Relaxed structures from a DFT study of O on P's site at the P core of the 30° Shockley partial in InP (F-43m)

They can include metastable forms and reference structures, such as a clean host or a free molecule. Learned potentials proposed many of the starting structures, and made any amorphous part.

The defect in the dipole's cell (In288OP287, charge -1), relaxed in r2SCAN:
576
Lattice="22.3452 -20.4671 0.9988 21.172 20.4671 -0.9253 0 0 16.707" pbc="T T T"
P 13.008 9.781 -0.413
In 27.55 7.232 -0.251
In 15.435 10.624 -0.278
In 29.915 10.681 -0.324
P 17.884 6.377 -0.236
P 25.144 6.378 -0.195
In 20.303 7.221 -0.195
P 20.287 9.779 -0.206
P 27.522 9.791 -0.246
In 22.702 10.631 -0.197
P 15.472 13.187 -0.248
P 22.717 13.189 -0.153
In 17.897 14.039 -0.167
In 25.127 14.049 -0.184
P 17.976 16.597 -0.07
P 25.171 16.604 -0.097
In 15.757 0.41 0.043
In 20.402 17.465 -0.045
P 13.395 -0.455 0.071
In 27.995 -2.981 0.227
In 13.51 -2.987 0.285
P 32.979 -3.742 0.365
In 32.952 -6.323 0.479
P 8.746 -7.242 0.647
In 11.152 -6.398 0.558
P 11.137 -3.859 0.608
In 6.395 -2.98 0.743
In 35.42 -2.928 0.851
P 6.62 -0.436 0.918
In 4.239 0.433 1.038
P 42.978 -0.444 1.112
In 40.583 0.422 1.176
P 35.625 -0.395 1.286
P 4.44 2.987 1.256
In 6.899 3.78 1.324
P 6.937 6.353 1.428
In 35.928 3.889 1.524
P 35.968 6.441 1.565
In 9.367 7.192 1.595
P 11.755 2.788 1.667
P 33.522 3.128 1.692
P 14.201 6.297 1.745
In 31.144 7.296 1.709
P 31.129 9.842 1.742
In 11.797 10.666 1.655
In 14.197 3.705 1.813
P 28.761 6.389 1.83
In 16.625 7.179 1.838
P 16.64 9.75 1.818
In 26.32 10.645 1.849
In 11.664 0.179 1.892
P 19.168 2.969 1.938
In 28.823 3.828 1.888
P 21.521 6.373 1.898
In 23.933 7.226 1.893
P 23.911 9.784 1.888
In 19.061 10.612 1.879
P 19.093 13.175 1.923
P 26.327 13.205 1.894
In 21.51 14.037 1.942
P 31.265 -0.453 1.975
P 26.424 2.969 1.953
In 21.581 3.816 1.959
P 21.58 16.596 2.039
In 23.997 17.465 2.013
P 24.168 -0.444 2.098
In 19.314 0.418 2.115
In 26.569 0.414 2.064
P 16.917 -0.436 2.164
P 19.539 -17.485 2.304
In 21.949 -16.626 2.256
P 22.012 -14.066 2.339
In 24.429 -13.218 2.342
In 21.993 -6.395 2.333
P 21.925 -3.841 2.251
P 29.233 -3.841 2.349
In 17.077 -2.986 2.286
In 24.337 -2.996 2.26
In 33.511 0.66 2.333
In 17.201 -13.193 2.403
P 24.449 -10.657 2.37
P 17.202 -10.639 2.43
In 19.61 -9.795 2.376
In 26.871 -9.816 2.412
P 26.859 -7.255 2.378
P 19.582 -7.24 2.353
In 14.747 -6.387 2.45
P 14.684 -3.839 2.394
In 31.653 -2.952 2.389
In 29.28 -6.399 2.453
P 31.73 -10.694 2.551
In 12.368 -9.793 2.573
P 12.349 -7.243 2.626
P 34.166 -7.223 2.595
In 7.557 -6.385 2.745
In 9.922 -2.87 2.664
O 9.89 -0.728 2.731
In 36.601 -6.402 2.826
P 7.562 -3.825 2.825
P 36.664 -3.842 2.922
In 39.112 -3.011 3.023
In 8.014 0.269 2.974
P 3.018 -0.444 3.099
P 39.378 -0.461 3.244
In 0.624 0.429 3.16
In 36.986 0.374 3.356
P 8.161 2.84 3.394
P 37.101 2.959 3.576
In 10.583 3.703 3.725
P 10.583 6.29 3.707
In 34.771 7.277 3.67
In 32.378 3.988 3.808
P 32.343 6.517 3.8
In 12.997 7.191 3.812
P 13.006 9.77 3.76
In 29.921 10.661 3.843
P 15.481 2.935 3.938
P 17.868 6.351 3.938
In 27.552 7.236 3.92
P 27.521 9.791 3.927
In 15.429 10.625 3.894
P 15.458 13.191 3.926
P 30.034 2.968 3.962
In 17.91 3.789 4.003
In 25.209 3.818 4.032
P 25.147 6.376 3.977
In 20.288 7.205 3.979
P 20.279 9.766 3.968
In 22.694 10.623 3.978
P 22.712 13.182 4.023
In 17.884 14.036 4.011
In 25.122 14.042 3.995
In 30.121 0.387 4.102
P 22.806 2.965 4.053
P 17.951 16.595 4.118
P 25.172 16.6 4.09
In 20.374 17.462 4.133
P 13.069 -0.46 4.179
P 27.73 -0.453 4.189
P 20.567 -0.443 4.185
In 15.522 0.378 4.164
In 22.96 0.413 4.175
P 23.145 -17.479 4.342
In 25.57 -16.625 4.342
In 20.709 -2.994 4.332
In 18.322 -16.632 4.401
P 25.637 -14.065 4.433
In 20.799 -13.213 4.431
P 23.208 -7.247 4.429
In 18.374 -6.395 4.445
P 25.563 -3.851 4.367
P 18.309 -3.844 4.365
In 27.982 -2.996 4.411
P 18.39 -14.068 4.478
In 28.067 -13.226 4.496
P 20.814 -10.653 4.462
P 28.095 -10.66 4.512
In 15.998 -9.798 4.529
In 23.229 -9.805 4.453
P 15.973 -7.248 4.516
In 25.628 -6.407 4.454
P 32.992 -3.731 4.539
In 13.457 -2.967 4.474
P 13.595 -10.646 4.627
In 30.522 -9.804 4.618
P 30.535 -7.228 4.56
In 11.113 -6.362 4.701
In 32.955 -6.316 4.653
P 8.731 -7.257 4.818
P 11.06 -3.79 4.756
In 6.407 -3.008 4.961
In 35.46 -2.971 5.021
P 6.701 -0.46 5.077
In 33.595 0.653 5.132
In 4.281 0.423 5.164
P 42.903 -0.444 5.291
In 40.51 0.424 5.375
P 4.449 2.977 5.421
P 35.842 -0.471 5.489
In 6.904 3.774 5.461
P 6.939 6.348 5.576
In 35.952 3.897 5.682
P 35.975 6.446 5.746
In 9.367 7.189 5.766
In 11.796 10.663 5.827
P 11.83 2.862 5.896
P 33.564 3.104 5.865
P 14.223 6.345 5.929
In 31.137 7.297 5.908
P 31.126 9.839 5.923
In 14.254 3.775 6.009
In 28.811 3.829 6.03
P 28.754 6.389 6.003
In 16.648 7.203 6.015
P 16.646 9.767 5.991
In 26.306 10.614 6.026
P 19.17 2.965 6.103
P 26.414 2.967 6.125
In 21.583 3.809 6.13
P 21.516 6.366 6.071
In 23.929 7.212 6.065
P 23.898 9.768 6.063
In 19.068 10.618 6.054
P 19.094 13.178 6.095
P 26.296 13.166 6.075
In 21.509 14.038 6.116
P 16.914 -0.442 6.212
P 31.468 -0.382 6.178
In 19.316 0.412 6.231
P 21.568 16.597 6.208
In 23.977 17.475 6.185
P 24.144 -0.45 6.286
In 26.534 0.412 6.263
In 21.93 -16.621 6.433
P 21.922 -3.843 6.434
In 17.09 -2.987 6.439
In 24.333 -3 6.44
In 12.084 0.339 6.438
P 19.518 -17.483 6.481
P 22.003 -14.061 6.515
In 24.42 -13.207 6.516
P 24.447 -10.647 6.545
P 19.581 -7.241 6.537
In 21.992 -6.397 6.513
P 14.706 -3.864 6.519
P 29.259 -3.817 6.522
In 17.207 -13.191 6.579
P 17.202 -10.638 6.613
In 19.61 -9.795 6.556
In 26.872 -9.805 6.589
P 26.867 -7.242 6.554
In 14.756 -6.414 6.604
In 29.291 -6.381 6.627
In 31.682 -2.908 6.565
P 31.73 -10.698 6.723
In 12.375 -9.827 6.718
P 12.361 -7.283 6.724
P 34.163 -7.226 6.769
In 7.527 -6.46 6.93
In 36.597 -6.407 7.014
P 7.525 -3.92 7.033
In 9.925 -3.115 6.958
P 36.65 -3.848 7.128
In 39.09 -2.995 7.211
P 2.999 -0.431 7.218
In 0.609 0.432 7.294
In 7.673 0.427 7.276
P 39.318 -0.442 7.464
In 36.925 0.455 7.609
P 8.093 2.95 7.593
P 9.93 -0.64 7.743
P 37.098 3.012 7.769
In 10.568 3.727 7.917
P 10.575 6.312 7.888
In 34.761 7.279 7.852
P 13.006 9.785 7.938
In 32.363 3.902 7.958
P 32.351 6.456 7.969
In 12.995 7.209 7.994
In 29.909 10.638 8.027
P 15.55 2.967 8.117
P 29.996 2.999 8.129
P 17.892 6.382 8.115
In 27.546 7.215 8.101
P 20.284 9.777 8.146
P 27.513 9.77 8.106
In 15.435 10.626 8.072
P 15.468 13.189 8.103
In 30.174 0.451 8.21
P 22.803 2.963 8.23
In 17.96 3.827 8.181
In 25.21 3.813 8.212
P 25.139 6.369 8.156
In 20.31 7.221 8.156
In 22.697 10.624 8.155
P 22.7 13.181 8.201
In 17.893 14.039 8.186
In 25.107 14.033 8.172
P 27.779 -0.436 8.338
In 15.844 0.427 8.342
P 17.964 16.597 8.284
P 25.131 16.587 8.261
In 20.387 17.467 8.313
P 13.507 -0.491 8.4
P 20.52 -0.436 8.354
In 22.926 0.408 8.356
P 23.141 -17.477 8.509
In 25.566 -16.618 8.505
P 18.293 -3.836 8.541
P 25.573 -3.84 8.544
In 20.697 -2.987 8.509
In 18.331 -16.619 8.587
P 25.634 -14.06 8.599
In 20.801 -13.207 8.612
P 20.817 -10.648 8.641
In 23.231 -9.801 8.632
P 23.214 -7.242 8.607
In 18.361 -6.392 8.622
In 25.633 -6.398 8.63
In 13.549 -3.04 8.632
In 27.994 -2.982 8.58
P 18.392 -14.058 8.659
In 28.068 -13.237 8.657
P 28.095 -10.667 8.682
In 15.985 -9.798 8.709
P 15.956 -7.244 8.698
P 30.531 -7.23 8.735
P 32.979 -3.741 8.718
P 13.574 -10.633 8.816
In 30.52 -9.805 8.79
In 32.952 -6.323 8.83
In 11.18 -6.569 8.864
P 11.231 -4.057 8.884
P 8.74 -7.29 8.996
In 6.351 -3.012 9.123
In 35.421 -2.927 9.204
P 6.392 -0.451 9.271
In 4.063 0.466 9.373
P 42.959 -0.442 9.469
In 40.568 0.423 9.531
P 35.63 -0.394 9.642
P 4.412 3.003 9.606
In 6.868 3.828 9.666
P 6.924 6.388 9.77
In 35.927 3.893 9.883
P 35.965 6.447 9.931
In 9.363 7.208 9.949
P 9.983 -0.636 9.988
P 11.898 2.929 10.043
P 33.522 3.13 10.049
In 11.798 10.674 10.007
P 14.247 6.384 10.101
In 31.144 7.287 10.065
P 31.13 9.831 10.1
In 14.308 3.824 10.175
In 28.821 3.824 10.242
P 28.759 6.384 10.186
In 16.67 7.227 10.194
In 23.937 7.222 10.246
P 16.657 9.786 10.172
P 23.907 9.779 10.24
In 19.077 10.632 10.234
In 26.315 10.628 10.201
P 26.313 13.183 10.243
P 31.267 -0.451 10.33
P 19.185 2.974 10.289
P 26.42 2.967 10.307
In 21.594 3.82 10.311
P 21.526 6.376 10.251
P 19.097 13.19 10.277
In 21.512 14.044 10.3
In 12.264 0.414 10.41
In 26.563 0.412 10.417
P 21.571 16.602 10.395
In 23.983 17.47 10.375
P 16.96 -0.432 10.488
P 24.159 -0.443 10.45
In 19.352 0.423 10.456
In 21.937 -16.62 10.609
P 21.921 -3.838 10.607
In 17.104 -2.984 10.636
In 24.335 -2.995 10.615
P 19.53 -17.483 10.657
P 22.007 -14.062 10.692
In 24.424 -13.212 10.694
P 24.446 -10.652 10.722
In 19.608 -9.794 10.733
P 26.858 -7.251 10.73
P 19.579 -7.238 10.711
In 21.991 -6.394 10.688
P 14.717 -3.857 10.743
P 29.233 -3.839 10.702
In 31.654 -2.951 10.743
In 33.514 0.661 10.689
In 17.2 -13.192 10.76
P 17.199 -10.638 10.79
In 26.87 -9.811 10.761
In 14.754 -6.409 10.8
In 29.28 -6.397 10.805
P 31.729 -10.682 10.901
In 12.376 -9.818 10.938
P 34.167 -7.217 10.947
In 9.979 -3.094 10.863
P 12.36 -7.273 10.988
In 7.542 -6.43 11.091
In 36.603 -6.399 11.18
P 7.572 -3.883 11.155
In 7.837 0.424 11.188
P 36.664 -3.839 11.276
In 39.112 -3.008 11.381
P 2.971 -0.439 11.478
In 0.588 0.434 11.529
P 39.383 -0.459 11.609
In 36.989 0.374 11.716
P 8.148 2.933 11.732
P 37.101 2.96 11.933
In 34.768 7.291 12.038
In 10.61 3.74 12.078
P 10.587 6.324 12.056
P 13.011 9.793 12.115
In 32.379 3.991 12.165
P 32.342 6.52 12.16
In 13.005 7.218 12.172
In 29.927 10.668 12.199
P 15.539 2.978 12.299
P 30.033 2.97 12.319
P 17.894 6.38 12.294
P 25.15 6.379 12.334
In 20.311 7.225 12.335
In 27.555 7.24 12.276
P 20.293 9.783 12.323
P 27.526 9.795 12.282
In 15.436 10.64 12.251
In 22.707 10.636 12.333
P 15.463 13.204 12.282
In 25.137 14.056 12.347
P 22.808 2.969 12.411
In 17.958 3.822 12.363
In 25.211 3.821 12.389
P 22.726 13.195 12.376
In 17.89 14.044 12.369
P 25.205 16.615 12.428
P 27.727 -0.452 12.543
In 15.703 0.431 12.544
In 22.959 0.415 12.534
In 30.119 0.389 12.456
P 17.956 16.602 12.475
In 20.38 17.467 12.496
P 13.299 -0.444 12.588
P 20.562 -0.436 12.552
P 23.131 -17.474 12.694
In 25.553 -16.613 12.698
P 18.309 -3.838 12.729
P 25.561 -3.85 12.723
In 20.71 -2.988 12.691
In 18.322 -16.63 12.758
P 18.391 -14.066 12.834
P 25.631 -14.055 12.787
In 20.801 -13.212 12.789
In 28.058 -13.208 12.849
P 20.815 -10.651 12.818
In 23.23 -9.804 12.81
P 23.208 -7.246 12.784
In 18.37 -6.392 12.803
In 25.629 -6.407 12.809
In 13.48 -2.994 12.806
In 27.981 -2.995 12.765
P 28.094 -10.645 12.863
In 15.995 -9.793 12.89
P 15.967 -7.243 12.882
P 30.536 -7.221 12.913
P 32.993 -3.728 12.893
P 13.588 -10.629 13.013
In 30.523 -9.796 12.972
In 11.123 -6.341 13.049
In 32.957 -6.313 13.008
P 11.07 -3.766 13.065
P 8.742 -7.249 13.169
In 6.449 -2.985 13.283
In 35.461 -2.97 13.377
P 6.732 -0.43 13.367
In 4.308 0.427 13.506
In 33.595 0.654 13.488
P 42.915 -0.442 13.679
In 40.519 0.424 13.744
P 35.842 -0.471 13.845
P 4.447 2.984 13.763
In 6.886 3.816 13.811
P 6.936 6.381 13.928
In 35.953 3.899 14.038
P 35.977 6.448 14.105
In 9.369 7.206 14.121
P 11.866 2.927 14.225
P 33.565 3.105 14.221
In 11.799 10.671 14.186
P 14.241 6.376 14.281
In 31.139 7.314 14.266
P 16.658 9.785 14.346
P 31.126 9.859 14.285
In 14.279 3.81 14.357
In 28.812 3.837 14.385
P 21.525 6.375 14.43
P 28.758 6.398 14.36
In 16.663 7.224 14.369
In 23.937 7.225 14.422
P 23.911 9.782 14.418
In 19.079 10.631 14.409
In 26.32 10.637 14.38
P 19.108 13.19 14.45
P 26.323 13.193 14.425
P 31.467 -0.382 14.531
P 19.178 2.973 14.473
P 26.415 2.972 14.481
In 21.59 3.818 14.492
In 21.524 14.049 14.47
In 24.014 17.482 14.531
P 16.931 -0.431 14.639
P 24.142 -0.447 14.645
In 19.33 0.42 14.618
In 26.533 0.416 14.618
P 21.598 16.608 14.56
In 12.082 0.392 14.672
P 19.522 -17.482 14.837
In 21.934 -16.622 14.794
P 21.921 -3.84 14.793
In 17.081 -2.982 14.802
In 24.333 -2.997 14.797
P 22.007 -14.062 14.872
In 17.208 -13.188 14.935
In 24.424 -13.208 14.879
P 24.45 -10.648 14.901
In 19.611 -9.793 14.912
In 26.875 -9.806 14.95
P 19.58 -7.238 14.894
P 26.869 -7.243 14.91
In 21.991 -6.395 14.869
P 14.69 -3.846 14.891
P 29.259 -3.817 14.876
In 31.682 -2.907 14.919
P 17.203 -10.634 14.971
In 14.746 -6.395 14.968
In 29.292 -6.381 14.982
P 31.731 -10.684 15.077
In 12.36 -9.762 15.095
P 12.33 -7.204 15.124
P 34.165 -7.219 15.126
In 7.552 -6.406 15.276
In 9.96 -2.921 15.264
In 36.6 -6.404 15.371
P 7.586 -3.863 15.36
P 36.653 -3.846 15.484
In 7.857 0.427 15.542
In 39.094 -2.995 15.569
P 3.083 -0.427 15.599
In 0.673 0.427 15.666
P 39.319 -0.443 15.826
P 8.086 2.972 15.914
P 10.124 -0.498 15.953
In 36.926 0.453 15.965
P 37.103 3.01 16.121
In 10.545 3.728 16.247
P 10.576 6.316 16.233
In 34.759 7.293 16.203
In 32.364 3.908 16.311
P 32.352 6.462 16.322
In 12.992 7.203 16.351
P 15.526 2.955 16.474
P 29.998 3.003 16.483
In 17.935 3.821 16.542
In 30.175 0.454 16.562
P 22.806 2.966 16.591
In 25.213 3.821 16.568
P 20.523 -0.435 16.734
P 27.781 -0.435 16.69
In 22.927 0.411 16.72
P 23.157 -17.479 16.864
In 18.336 -16.621 16.943
In 25.585 -16.63 16.866
P 18.285 -3.833 16.902
P 25.576 -3.841 16.897
In 20.691 -2.987 16.867
P 18.396 -14.06 17.013
P 25.643 -14.069 16.959
In 20.804 -13.209 16.968
In 28.077 -13.244 17.029
P 28.098 -10.672 17.043
P 20.821 -10.65 16.994
In 23.235 -9.802 16.988
P 23.216 -7.244 16.96
In 18.358 -6.388 16.978
In 25.635 -6.399 16.985
In 15.984 -9.787 17.064
In 30.521 -9.807 17.149
P 15.951 -7.234 17.057
P 30.531 -7.231 17.091
P 13.572 -10.617 17.167
